First-principles data

With r²SCAN+rVV10, we obtain for amorphous Ge79Bi21 oxide (remark: a learned potential made the glass) a dens. of 4.895 g/cc, a Young's modulus of 49.159 GPa, a cation coordination number (mean) of 4.290, a mean nearest-neighbour bond distance of 1.877 Å and a formation energy E_f of -1.658 eV/atom.
With r²SCAN+rVV10, we obtain for amorphous Sn47Ga22In22W9 oxide (remark: a learned potential made the glass; this method failed its lab check; its conductivities tend to be low) a thermal conductivity at 100 K from Allen-Feldman theory of 0.430 W/m·K, a thermal conductivity at 150 K from Allen-Feldman theory of 0.572 W/m·K, a thermal conductivity at 200 K from Allen-Feldman theory of 0.669 W/m·K, a thermal conductivity at 250 K from Allen-Feldman theory of 0.738 W/m·K, a thermal conductivity at 400 K from Allen-Feldman theory of 0.846 W/m·K and a thermal conductivity at 500 K from Allen-Feldman theory of 0.880 W/m·K.